DFT results

With r²SCAN+rVV10, we obtain for the Pt$_\text{Ni}$ defect (site 1 of 4) in monoclinic Ti$_4$Ni$_4$Ge$_3$Si$_5$ (space group Pm, #6) (substitution level 1/8) a substitution energy of -0.52 eV. Calculations on the Cl$_\text{S}$ defect (site 1 of 3) in a sheet of TaWS$_3$Se (substitution level 1/18) with vdW-DF3-opt1 (remark: doubtful: it includes the strain energy of another functional's geometry) yield a substitution energy of -0.26 eV. Calculations on the Hf$_\text{Y}$ defect in monoclinic YPdGe$_2$ (space group P2$_1$/m, #11) (substitution level 1/8) with SevenNet-0 (machine-learned potential) yield a substitution energy of 1.36 eV. With GGA-PBEsol, we obtain for Nb substituting for Ti (next to 1 Rh, 1 Ta and 9 Ti) in Ti8Ta2Rh (space group P-1) (1 in 24) a substitution energy of 0.12 eV. With GGA-PBEsol, we obtain for the Te$_\text{Mg}$ defect in magnesium aluminate spinel (space group Fd$\bar{3}$m, #227) (substitution level 1/8) (remark: doubtful: two programs disagree under PBEsol) a substitution energy of 8.58 eV. Calculations on the As$_\text{Te}$ defect (next to 2 Cd and 2 Zn) in orthorhombic CdZn$_3$Se$_2$Te$_2$ (space group Amm2, #38) (substitution level 1/8) with HSE yield a substitution energy of 1.58 eV. With LAK, we obtain for the Mn$_\text{Ir}$ defect (site 1 of 2) in cubic Ti$_6$Ir$_7$Al$_{16}$ (space group Fm$\bar{3}$m, #225) (substitution level 1/7) (remark: doubtful: it includes the strain energy of another functional's geometry) a substitution energy of 3.17 eV. With GGA-PBEsol, we obtain for Pb substituting for Sb in Ag2SnSbTe4 (space group P2/m) (1 in 4) a substitution energy of -0.32 eV. With r²SCAN, we obtain for the Mn$_\text{Co}$ defect in monoclinic Ta$_2$CoSi$_2$ (space group C2/m, #12) (substitution level 1/6) a substitution energy of 0.81 eV. With revTPSS, we obtain for the Te$_\text{S}$ defect in rhombohedral sodium hydrosulfide (NaHS) (space group R3m, #160) (substitution level 1/12) (remark: doubtful: it includes the strain energy of another functional's geometry) a substitution energy of 1.14 eV. With LDA, we obtain for Cl substituting for P in Cr6AlP (space group Pm-3) (1 in 4) (remark: doubtful: it includes the strain energy of another functional's geometry) a substitution energy of 4.39 eV. Calculations on the Pb$_\text{Ru}$ defect (site 2 of 3) in rhombohedral BiRu$_3$O$_6$ (space group R3, #146) (substitution level 1/9) with rMS-RPBEl (remark: doubtful: it includes the strain energy of another functional's geometry) yield a substitution energy of -0.03 eV.